| crystal | symmetry | case | theory | remark | result |
|---|---|---|---|---|---|
| amorphous In-Ga oxide (In:Ga = 1:2) | - | In atom (bonded to 5 O at 2.02 to 2.18 Å), defect-free, quenched sample 1 | r2SCAN meta-GGA | such values missed their lab check, which had only other elements; a learned potential made the glass | ¹¹⁵In NQCC (C_Q) 172 MHz; EFG tensor asymmetry 0.72 |
| cubic boron arsenide | - | Sb_As center, electrically neutral | HSE06 hybrid DFT | - | Sb–B distance to the 4 nearest B neighbors 2.19 angstrom; force constant k of the Sb–B stretch (4 nearest B atoms) 10.6 eV/Å² |
| gas-phase dissociation IrCp(CO)(SMe2)⁺ → Ir(CO)(SMe2) + Cp⁺ | - | - | ωB97M-V//ωB97X-D3(BJ) | not checked against measurements | E_diss at 0 K 5.57 eV |
| a-In–Ga–Zn–O with cation ratio In:Ga:Zn = 2:1:1 | - | O atom (neighbours Ga at 1.83 Å (which has 4 O), Zn at 2.01 Å (4 O), In at 2.16 Å (6 O), In at 2.51 Å (6 O); 3.5 Å from the defect) at an O vacancy holding one H (charge -1; as H on metal; the missing O was bonded to 3 In and 1 Zn; nearest metals In at 2.0 Å, In at 2.1 Å, Zn at 2.3 Å, In at 2.5 Å and Zn at 3.3 Å) | r2SCAN meta-GGA | such values missed their lab check; a learned potential made the glass; it may ionize in a larger cell; metals trap two of the electrons, and in HSE06 such forms are almost never as stable as charge +1; includes a lasting rearrangement of the glass; the sign means little, as η is near 1 | ¹⁷O quadrupole coupling C_Q (eQV_zz/h) -3.76 MHz; EFG tensor asymmetry 0.88 |
| elementary step HCOOH* → CHOH* + O* on O-covered Mo(110) with 10.7 preadsorbed O atoms per nm² | - | 1.12 nm² of surface per periodic cell | harmonic transition-state theory on RPBE//rev-vdW-DF2 | the layer rearranges into a lower form than its reference; the layer has a lower arrangement that the search missed; the barrier may be far too high, as the path may not begin at the reactant's lowest pose; counts from the reactant's rearranged layer; the top may be too high, as its layer is in a higher form than the reactant's | log10 of the forward rate coefficient in s⁻¹ at 200 °C -2.3; log10 of the forward rate coefficient in s⁻¹ at 300 °C 0.2; log10 of the forward rate coefficient in s⁻¹ at 400 °C 2.1 |
| paired La_Zr and V_O at the 180° DW on (010) in o-ZrO2 (Pca2_1) | - | Pbca-like DW, reversed tetragonal mode, in-register polar layers, q = +1, pair at nonpolar parent positions (0, 0, 0) and (0.25, -0.25, 0.25), O site (CN = 3), ADW = 54 Å² per pair, DW motion via the through-cation-plane O path | LDA on r²SCAN+rVV10 geometries | not checked against measurements | energy barrier for moving the defect-free domain wall over the same wall area 0.690 eV |
| chlorine interstitial defect in a-In-Ga-O, In/Ga = 1/5 | - | charge -1, as a chloride ion, with Cl bonded to Ga at 2.43 Å | r2SCAN meta-GGA | a learned potential made the glass | wavenumber of the highest harmonic normal mode of the defect in a frozen host 223 cm^-1; net atomic charge of that Cl from Bader analysis -0.72 e |
| Pca21-phase HfO2 containing Ce on 12.5% of the cation sites, the dopants grouped on adjacent sites | - | Hf28Ce4O64 supercell, cell shape and volume relaxed to zero stress | r²SCAN+rVV10 | - | a-axis lattice constant 5.269 angstrom; b-axis lattice constant 5.075 angstrom; cell parameter c 5.105 angstrom |
| methylated amorphous SiO2 (a model of SiOCH), with 2.8 Si-CH3 and 1.4 OH per nm² | - | reaction O-H* + Ir(acac)3 → O-Ir(acac)2* + Hacac (Ir(acac)3 = tris(acetylacetonato)iridium) at a full inhibitor layer of (dimethylamino)trimethylsilane (bound by SiMe3(NMe2) + H* → SiC3H9* + C2H7N; 0.7 per nm²), 1.45 nm² cell | HSE06-D3(BJ)//r²SCAN+rVV10 | not checked against measurements; one patch of a glass that a learned potential made; the slab may have a lower form | apparent barrier (transition state vs. separated reactants) 1.32 eV; ΔE_rxn (separated reactants → adsorbed products) 0.55 eV; net reaction energy with reactants and products at infinite separation 2.31 eV |
| isolated La⁰–Ir⁰ atom pair | - | lowest state found, classical two-body scattering using the repulsive portion of V(R), COM collision energy | scalar-relativistic Hartree-Fock | not checked against measurements | momentum transfer cross-section σmt at a collision energy of 100 eV 5.51 Å²; momentum transfer cross-section σmt at a collision energy of 300 eV 3.78 Å²; momentum transfer cross-section σmt at a collision energy of 1000 eV 2.26 Å²; momentum transfer cross-section σmt at a collision energy of 3000 eV 1.27 Å² |
| Cr3Si-type V3As | - | r2SCAN lattice parameters and atomic positions | PBEsol + Boltzmann transport with a constant relaxation time | the same calculation in r2SCAN missed its lab check on Hall coefficients for a constant mean free path | weak-field ordinary Hall coefficient at 295 K 4.24 ×10⁻¹⁰ m³/C |
| α-aluminum oxide | - | Vac_O-Vac_O, charge -1, spin 1/2, about Ci symmetry, nucleus: Al with 5 O at 1.88 to 1.98 Å, 2.86 Å from the atom with the most spin, mean of 2 alike | PBEsol on HSE06 geometries | the sign means little, as η is near 1 | e²qQ/h of ²⁷Al -3.98 MHz |
| B2 RhAl | Pm-3m | r2SCAN structure | LAK | - | ρ₀ × λ, isotropic constant electron mean free path 17.9 ×10⁻¹⁶ Ω m² |
| Zn on W(110) in pseudomorphic registry | - | - | r²SCAN+rVV10 | this method missed its lab check on wetting | film growth energy per atom for ML 1 with unstrained bulk metal as the reference (negative sign = wetting) -0.82 eV; energy change per atom on transferring metal from its unstrained bulk to monolayer 2 0.00 eV; energy change per atom on transferring metal from its unstrained bulk to monolayer 3 0.07 eV; first-monolayer wetting energy per unit area relative to the bulk metal (negative = wetting) -1.85 J m-2; first-layer binding energy per atom with respect to isolated gas-phase atoms (positive if bound) 2.50 eV; energy per atom to bury the first monolayer beneath the top substrate layer 1.70 eV |
| gas-phase reaction AlH2(tBu) → AlH2 + tBu | - | - | ωB97M-V//PBE0-D3(BJ) | not checked against measurements | bond dissociation enthalpy at 298 K 293.3 kJ mol⁻¹; reaction free energy at 298 K and 1 bar 244 kJ mol⁻¹; reaction free energy at 500 K and 1 bar 210 kJ mol⁻¹; reaction free energy at 700 K and 1 bar 177 kJ mol⁻¹ |
| H/Si(100)-(2×1) (1 ML, one H per dimer atom) | - | C atom (in C10H24MoN3; bonded to N and 3 C; one of 2 alike) of the adsorbed product of the step Si-H* + Mo(NtBu)2(NMe2)2 → Si-Mo(NtBu)2(NMe2)* + HNMe2, adsorption density 0.85 nm⁻² | r²SCAN+rVV10 | the product may have lower forms | internuclear distance of the carbon-nitrogen bond 1.45 angstrom; r(C-C) 1.53 angstrom; vertical distance above the highest heavy atom of the adsorbate-free surface 3.8 angstrom |
| clean Co(0001) surface | - | reaction C2H3O2* → C2H3O* + O* at a full inhibitor layer of acetic acid (bound by AcOH → C2H3O2* + ½ H2; 6.8 per nm²), cell footprint 1.47 nm² | r²SCAN+rVV10 | other bonds change too | dTS(C–O) of the bond cleaved in the reaction 1.82 angstrom; lower bound on the magnitude of the imaginary vibrational frequency at the transition state 337 cm^-1 |
| Al in place of one Rh atom 4.3 Å below the Rh(111) surface | - | - | RPBE on rescaled rev-vdW-DF2 geometries | the same calculation in rev-vdW-DF2 missed its lab check on pure metals | formation energy of substitutional Al on the Rh site (referenced to the elemental solids) -1.69 eV |
| gas-phase dissociative ionization e⁻ + MoCp(CO)(NO) → MoCp(NO) + CO⁺ + 2 e⁻ | - | - | PBE0-D3(BJ)//ωB97X-D3(BJ) | not checked against measurements; the double hybrid and the other functionals disagree; a ground state's spin is unsure | thermodynamic threshold energy at 0 K 16.15 eV |
| the gas-phase dissociative ionization e⁻ + InH2Ph → InH2 + Ph⁺ + 2 e⁻ | - | - | B2GP-PLYP-D3(BJ)//ωB97X-D3(BJ) | not checked against measurements | thermodynamic threshold energy at 0 K 11.45 eV |
| reaction (Cp)* → CHCHCHCHCH* on Al-terminated θ-CuAl2(001) | - | - | RPBE//rev-vdW-DF2 | not checked against measurements | energy of reaction with all species adsorbed separately 0.31 eV |
| a 5-atom Mo cluster on Ti(0001) | - | lowest flat-lying form | DFT (PBEsol) | the program warned about an electronic state; the slab's magnetism may be an artefact | minimum Mo-Mo interatomic distance in the cluster 2.42 angstrom; distance to the nearest surface Ti atom 2.31 angstrom; net spin magnetization of the cluster by Hirshfeld partitioning 0.0 Bohr magnetons; adhesion energy relative to the free cluster frozen in its supported geometry (positive = bound) 18.56 eV |
| Ru(0001)-(2×2) with 0.25 ML of O in hcp sites | - | surface Ru atom (bonded to O and 9 Ru, and to In of the adsorbate; 1.2 Å below the adsorbate-free surface's top heavy atom; one of 3 alike) beside intact adsorbed InCl3, adsorption density 0.99 nm⁻² | r²SCAN+rVV10 | partly dissociated, with a bond stretched by over 18%; at best metastable, as a reacted form is lower | internuclear distance of the ruthenium-oxygen bond 2.00 angstrom; shortest Ru-Ru bond distance 2.56 angstrom; d_max(Ru–Ru) 2.85 angstrom; d(Ru–In_ads) 2.90 angstrom |
| the reaction CNH2* → CNH* + H* on Si-terminated CoSi2(111) | - | - | rev-vdW-DF2 | - | r(N···H) of the scissile bond in the transition structure 1.52 angstrom; rigid-slab imaginary frequency at the first-order saddle point, given as a positive number 1219 cm^-1; net atomic Bader charges summed over the adsorbate in the transition state -0.95 e; ZPVE correction to the forward barrier height -0.21 eV |
| gaseous Mo(MeCp)(NO) | - | name: (methylcyclopentadienyl)(nitrosyl)molybdenum | ωB97M-V//ωB97X-D3(BJ) | a ground state's spin is unsure | singlet energy relative to the triplet (without ZPE) 0.10 eV; electronic energy difference E(quintet) − E(triplet) 0.35 eV |
| H interstitial near where pseudomorphic Al0.25Ga0.75As meets the (001) face of GaAs | - | 5.6 Å into the Al0.25Ga0.75As from interface 1, bonded to 1 As + 1 Ga at charge +1, bonded to 1 Al at charge -1, Fermi level at the VBM of GaAs, against H2 molecules | r2SCAN meta-GGA | one site in one model; not checked against measurements | defect formation energy in charge state +1 1.01 eV; defect formation energy in charge state 0 1.91 eV; defect formation energy in charge state -1 1.95 eV |
| the gas-phase reaction MoO2F2 → MoOF2 + O | - | - | RPBE//PBE0-D3(BJ) | not checked against measurements | heat of reaction, ΔH, at 298 K 650.7 kJ mol⁻¹ |
| gas-phase reaction Mo(CO)5 + HOSiH2OSiH2OH → MoH(OSiH2OSiH2OH)(CO)5 | - | second reactant: a molecular model of a pair of neighbouring silanols; surface modeled: silica | PW6B95-D3(BJ)//ωB97X-D3(BJ) | not checked against measurements; the product's new H bridges the metal and a ligand's carbon | reaction enthalpy ΔHr (298 K) 22.7 kJ mol⁻¹ |
| gas-phase reaction Si(tBu)(NMe2)3 → SiH(NMe2)3 + Me2C=CH2 | - | - | PBE0-D3(BJ) | not checked against measurements | ΔH^‡(298 K), single step 345.7 kJ mol⁻¹; STS − S_reactants at 298 K and 1 bar, single step -14 J/(mol K) |
| cubic CoSi (cobalt monosilicide) | P213, #198 | Mg_Co center | RPBE + defect scattering theory | not checked against measurements; only the initial slope, as a whole at.% may add far less; may not be converged with the cell's size | residual resistivity per atomic percent in the dilute limit 660 μΩ cm per at.% |
| gas-phase dissociative ionization e⁻ + InH2(NMe3) → InH2 + NMe3⁺ + 2 e⁻ | - | - | ωB97M-V//ωB97X-D3(BJ) | not checked against measurements | thermodynamic threshold energy at 0 K 8.49 eV |
| reaction RuCp2(g) + 2.024 Al(CH3)3(g) → RuAl(s) + 1.024 Al(CH3)2Cp(g) + 4/3 CpH(g) + 47/21 CH4(g) | - | - | ωB97M(2) with measured sublimation enthalpies and rev-vdW-DF2's formation energy of the solid | the same calculation in ωB97M-V missed its lab check | ΔH_rxn(298 K) -1.06 eV |